First-principles data

compound  symmetry  case  method  result
Ti7La4Pb4O24  I4/mmm, #139  -  r2SCANh  formation energy -3.09 eV per atom
NbTi3N4  P6_3/mmc, #194  -  r2SCAN  net magnetic moment 0.00 μB per atom
InWO4  C2/m  -  HSE06  formation energy -1.85 eV per atom
MgF2  Pa-3  (221) surface  r2SCAN  surface energy 0.84 J/m²
KNiF5  P21/c  -  r2SCAN  lattice thermal conductivity along a at 300 K by the Boltzmann equation in r2SCAN 0.67 W/(m K); lattice thermal conductivity along b at 300 K by the Boltzmann equation in r2SCAN 1.18 W/(m K); lattice thermal conductivity along c at 300 K by the Boltzmann equation in r2SCAN 0.87 W/(m K); free path beyond which half of the heat is carried at 300 K by the Boltzmann equation in r2SCAN 6.7 nm; mean lattice thermal conductivity with one isotope of each element at 300 K by the Boltzmann equation in r2SCAN 0.90 W/(m K); share of the heat-carrying phonons' scattering that is by four-phonon collisions at 300 K by the Boltzmann equation in r2SCAN 16.0 %
TaTl3S2  P-6m2, #187  -  r2SCAN+rVV10, from the optical spectrum  plasma energy of the free electrons 5.22 eV
Al3Mg  P3m1, #156  spin-orbit: if heavy  isotropic Eliashberg theory in r2SCAN  superconducting temperature by isotropic Eliashberg theory 1.7 K
Tl5KO3  P31m, #157  -  r2SCAN  shear modulus 11 GPa; Young's modulus 27 GPa
Nb2Au3Cu3Se8  P222, #16  -  r2SCAN  volume 25.1 Å³ per atom
potassium trifluoromethoxide  P-3m1, #164  -  r2SCAN+rVV10  volume 15.9 Å³ per atom
Ga2KRbO4  Pbca, #61  temperature: 300  r2SCAN+rVV10  mean lattice thermal conductivity with one isotope of each element at 300 K by the Boltzmann equation in r2SCAN 1.10 W/(m K); share of the heat-carrying phonons' scattering that is by four-phonon collisions at 300 K by the Boltzmann equation in r2SCAN 30.3 %; free path beyond which half of the heat is carried at 300 K by the Boltzmann equation in r2SCAN 5.5 nm
Ru3PaC  Pm-3m, #221  (111) face  r2SCAN+rVV10  surface energy 2.27 J/m²
Ga2NiLa  Cmcm, #63  -  r2SCAN  formation energy -0.66 eV per atom
LiGe2Br5  Cm, #8  (010) face  r2SCAN+rVV10  surface energy 0.24 J/m²
Rh3NiFe8  P4/mmm, #123  -  r2SCAN  net magnetic moment 2.31 μB per atom
Sc7O2N5  Immm, #71  -  r2SCAN  least plasma energy over polarisations 4.40 eV; ratio of the second-greatest to the greatest of the three principal plasma energies 0.96; share of sunlight that a flat surface absorbs 45 %; transmittance of daylight through a film 10 nm thick 95 %; plasmonic quality −ε1/ε2 at 633 nm 0.32; reflectance at 633 nm 28 %